Calculated properties

Formula	Symmetry	Case	Theory	Result	lab value
fcc NiH	-	(001) slab, d_slab = 9.3 Å	DFT (PBE)	film thickness measured between the outermost atomic centers 7.786 angstrom; shortest interatomic distance d_min 1.774 angstrom	-
Ni2Si	Pnma	-	DFT (PBE)	E_form -0.55 eV per atom	formation enthalpy -33.6 kcal/mol (δ, orthorhombic)
Cu2Bi2Al2S3Cl8	P63/m	sheet, 2 layers	PBE+D3(BJ)	hole effective mass mh* harmonically averaged over directions 0.308 m_0	-
monoclinic Sn3GeSi2N8	No. 6	neutral vacancy on the nitrogen sublattice (site 4 of 8), 28-atom host supercell	DFT (PBE)	max. displacement of host atoms 0.945 angstrom	-